| crystal | symmetry | system | theory | remark | result |
|---|---|---|---|---|---|
| Hf2NbO8V | Cmm2 | - | LDA | doubtful | density of states within about 0.4 eV of the Fermi energy 0.330 states/eV per atom; near-E_F spin polarization 90.59 % |
| WTi3O8 | C2/m | +1% biaxial strain in the (001) plane | PBEsol | - | density of states within about 0.4 eV of the Fermi energy 0.536 states/eV per atom |
| CO4Sn | P4/nbm | - | r2SCAN+rVV10 | doubtful | density of states within about 0.4 eV of the Fermi energy 0.050 states/eV per atom |
| Ge3W5 | P63/mcm | (10-10) in-plane biaxial strain of +0.5% | PBEsol | - | density of states within about 0.4 eV of the Fermi energy 0.694 states/eV per atom; strain energy 0.885 meV/atom; avg. in-plane stress (+ = tension) 1.812 GPa |
| Ru2Si | Pnma | (100) in-plane biaxial strain of +2% | PBEsol | - | density of states within about 0.4 eV of the Fermi energy 0.818 states/eV per atom; strain energy 15.88 meV/atom; avg. in-plane stress (+ = tension) 9.543 GPa |
| Cu6S5Se | P3m1 | at a pressure of 3 GPa | PBE | - | density of states within about 0.4 eV of the Fermi energy 0.320 states/eV per atom |
| Re3S4Se4Sn | Pmm2 | - | r2SCAN+rVV10 | - | density of states within about 0.4 eV of the Fermi energy 0.291 states/eV per atom |
| Au4CuAgSn6 | P3m1 | +1.5% uniaxial strain along [0001] | PBE+D3(BJ) | - | density of states within about 0.4 eV of the Fermi energy 0.344 states/eV per atom |